Computed values

| Crystal | Space group | Case | Functional | Remark | Result |
|---|---|---|---|---|---|
| IrCo6Ni5 | No. 65 | - | DFT (r2SCAN) | - | mean atomic volume 11.0 Å3/atom |
| Ca2PdH4 | No. 139 | - | PET-MAD-S 1.6 (machine-learned potential) | - | polycrystalline shear modulus in the Voigt-Reuss-Hill approximation 29.53 GPa; Young's modulus E in the Hill approximation 73.16 GPa; elastic tensor component C11 98.06 GPa; elastic tensor component C12 16.87 GPa; elastic tensor component C13 23.64 GPa; elastic tensor component C33 95.73 GPa |
| TaP | No. 63 | - | RPA@r2SCAN | - | formation energy from the elements -0.65 eV/atom |
| Sc2Ti2ReAl3 | No. 119 | - | DFT (r2SCAN) | - | formation energy from the elements -0.43 eV/atom |
| RuCoNi2Al6 | P3m1 | - | DFT (r2SCAN) | - | near-Fermi-level density of states (DOS, window half-width ≈ 0.2 eV) 0.564 states/eV per atom; polycrystalline shear modulus in the Voigt-Reuss-Hill approximation 77.78 GPa; Young's modulus E in the Hill approximation 198.6 GPa; elastic tensor component C11 241.0 GPa; elastic tensor component C12 100.5 GPa; elastic tensor component C13 88.97 GPa |
| Co5AlCu | No. 107 | +0.8% isotropic strain within the (001) plane | hybrid DFT (HSE06) | doubtful: the cell isn't fully relaxed | net magnetic moment μ 1.28 μ_B/atom |
| NbCo2Sn | No. 225 | - | SCAN | - | formation energy from the elements -0.21 eV/atom |
| ordered Cs0.5Na2.5As | No. 71 | - | BEEF-vdW | - | bulk modulus B_0 15 GPa |